Task: estimate the DFT (r2SCAN) result for the 119Sn Mössbauer parameters of tetragonal La₃YSn₁₂ (P4/mmm).
Answer: mean IS (vs. CaSnO₃ or SnO₂) 2.48 mm/s

Task: estimate the r2SCAN+U result for monoclinic CuFe₃(PO₄)₄ (Pm).
Answer: effective density of states at the valence band edge at 300 K 5.3e+20 cm⁻³, spacing between the uppermost valence band and the next one of like spin 0.01 eV and magnitude of the VBM offset between spin channels 0.05 eV

Q: What does DFT (r2SCAN) give for orthorhombic BaGe₂ (Pnma)?
A: The conduction-band effective mass is 0.53 m_0.

Q: What does r2SCAN+U give for Sr4Ti4O11 (Pmm2)?
A: The average net Bader charge per Sr atom is 1.60 e, the average net Bader charge per Ti atom is 2.15 e and the average net Bader charge per O atom is -1.36 e.

Task: estimate the DFT (r2SCAN) result for orthorhombic MgRh₂Al₃ (Cmcm).
Answer: bandwidth of hyperbolic dispersion 0.00 eV and absorptive part ε_2 of the interband dielectric function averaged from 800 to 2500 nm 9.1

Q: What does DFT (r2SCAN) give for monoclinic MnFe (Cm)?
A: The average net Bader charge per Mn atom is 0.18 e and the average net Bader charge per Fe atom is -0.18 e.

Q: What does DFT (r2SCAN) give for the 57Fe Mössbauer spectrum of Fe10OF19 (P1)?
A: The ⟨δ⟩ relative to α-Fe is 1.18 mm/s.

Task: estimate the DFT (r2SCAN) result for W3FeB4 (Pmm2).
Answer: intraband plasma frequency 3.01 eV, rms band velocity at the Fermi level 3.76 ×10⁵ m/s, ρλ 22.0 ×10⁻¹⁶ Ω m², minimum plasma frequency 2.64 eV, highest plasma frequency ω_p in any direction 3.24 eV and ρλ product along the best axis 19.4 ×10⁻¹⁶ Ω m²

Q: What does DFT (r2SCAN) give for orthorhombic AgZrF₅ (Immm)?
A: The calculated smallest direct gap is 3.78 eV.

Task: estimate the DFT (r2SCAN) result for La2Pd3Ge5 (Ibam).
Answer: interband ε_2 at 3 eV 13 and interband ε_2 at 5 eV 8.8

Q: What does r2SCAN+rVV10 give for the 121Sb Mössbauer parameters of monoclinic CuSb₂Xe₂F₁₆ (P2₁/c)?
A: The antimony isomer shift referenced to InSb is 9.83 mm/s, the nuclear quadrupole coupling constant of antimony is 2.41 mm/s, the antimony electric field gradient (V_zz) is -5.50 ×10²¹ V/m² and the asymmetry parameter η of the Sb EFG tensor is 0.68.

Task: estimate the DFT (r2SCAN) result for LaMnInS3 (Pnma).
Answer: conduction-band effective mass 2.60 m_0

Q: What does r2SCAN+rVV10 give for monoclinic La₆As₂TeS₃ (C2/m)?
A: The La 5d electron count per atom (filled states) is 2.0, the La 4f electron count per atom (filled states) is 0.2, the band center ε_4f − E_F of occupied La states is -2.36 eV, the As 4s electron count per atom (filled states) is 1.5, the band center ε_4s − E_F of occupied As states is -10.56 eV and the As 4p electron count per atom (filled states) is 3.7.

Q: What does DFT (r2SCAN) give for CaCu5-type LaCu5 (P6/mmm)?
A: The La 5d electron count per atom (filled states) is 2.5, the band center ε_5d − E_F of occupied La states is -2.81 eV, the La 4f electron count per atom (filled states) is 0.2, the band center ε_4f − E_F of occupied La states is -2.55 eV, the Cu 3d electron count per atom (filled states) is 9.7 and the band center ε_3d − E_F of occupied Cu states is -3.22 eV.

Q: What does hybrid DFT (HSE06) give for KY(SeO4)2 (C2/m)?
A: The calculated smallest direct gap is 6.17 eV and the calculated band gap with SOC is 6.09 eV.

Task: estimate the DFT (r2SCAN) result for ScCu2Ge2 (I4/mmm).
Answer: formation energy -0.41 eV per atom

Q: What does DFT (r2SCAN) give for tetragonal Zr₄CrBi₂ (I4/mcm)?
A: The calculated band gap with SOC is 0.00 eV.

Task: estimate the DFT (r2SCAN) result for monoclinic Ra₂MoO₃F₄ (Cc).
Answer: Bader volume averaged over Ra sites 26.9 Å³, Bader volume averaged over Mo sites 8.7 Å³, Bader volume averaged over O sites 14.7 Å³ and Bader volume averaged over F sites 15.1 Å³

Q: What does r2SCAN+rVV10 give for monoclinic NaZn₂GaCl₆ (C2/c)?
A: The centre of gravity of the occupied Cl 3p states with respect to the top of the valence band is -2.86 eV.

Task: estimate the DFT (r2SCAN) result for tetragonal VNi₆Ge (P4/mmm).
Answer: modulus of the germanium nuclear quadrupole coupling e²Qq/h 4.59 MHz and highest-frequency Ge NQR line 0.765 MHz

Q: What does r2SCAN+rVV10 give for Rb2SrUSe4 (P2/m)?
A: The conduction-band effective mass is 3.00 m_0.

Q: What does r2SCAN+rVV10 give for triclinic C₁₂H₁₈Cl₄N₄Zn (P1̄)?
A: The formation energy is -0.33 eV per atom.

Q: What does DFT (r2SCAN) give for orthorhombic Sr₃Zn₄ (Cmcm)?
A: The interband ε_2 at 0.5 eV is 73, the interband ε_2 at 0.75 eV is 48, the interband ε_2 at 1 eV is 31, the interband ε_2 at 1.25 eV is 23, the interband ε_2 at 1.5 eV is 22 and the interband ε_2 at 2 eV is 12.

Q: What does DFT (r2SCAN) give for orthorhombic BiGa₂IrO₈ (Cmmm)?
A: The spacing between the uppermost valence band and the next one of like spin is 0.22 eV.

Task: estimate the r2SCAN+rVV10 shifted to the HSE06 gap result for orthorhombic AuSbSe (Pca2₁).
Answer: calculated blueshift of the absorption onset from the bandgap 0.29 eV, direct absorption edge (α = 10 μm⁻¹) 1.45 eV, direct absorption coefficient at 589 nm 52 per μm and ideal solar cell efficiency for a 0.5 μm thick absorber with direct absorption only 15.5 %

Task: estimate the DFT (r2SCAN) result for rhombohedral ScZr₄Ni₅Sn₅ (R3m).
Answer: density of states at the Fermi level with spin-orbit coupling 0.30 per eV per atom

Task: estimate the DFT (r2SCAN) result for monoclinic Zn₂VIO₇ (Pc).
Answer: calculated change in the smallest direct energy gap per unit volumetric strain 1.24 eV and incompressibility K 76.9 GPa

Q: What does DFT (r2SCAN) give for monoclinic Nb₂O₃ (C2/c)?
A: The ρλ figure of merit along the worst transport axis is 63.6 ×10⁻¹⁶ Ω m².

Q: What does DFT (r2SCAN) give for Cu3SeS (Ama2)?
A: The volume-normalized absorption cross section of a small nanosphere in water (400–700 nm) is 8.0 μm²/μm³ and the volume-normalized absorption cross section of a small nanosphere in water (700–1350 nm) is 21 μm²/μm³.

Q: What does DFT (r2SCAN) give for monoclinic Ti₄NbRu (C2/m)?
A: The formation energy is -0.25 eV per atom.

Q: What does r2SCAN+rVV10 give for monoclinic Sn₄TeSe₃ (Pm)?
A: The reflectance (λ = 450 nm) is 62 %, the reflectance (λ = 550 nm) is 65 %, the reflectance (λ = 633 nm) is 64 % and the reflectance (λ = 650 nm) is 63 %.

Task: estimate the DFT (r2SCAN) result for orthorhombic PdPtSi (Pnma).
Answer: volume per atom 14.5 Å³/atom